DFT results

Crystal; Symmetry; Functional; Mean Bader effective charge QB of Hg [e]; Mean Bader effective charge QB of Se [e]
wurtzite HgSe; P63mc; r2SCAN+rVV10; 0.44; -0.44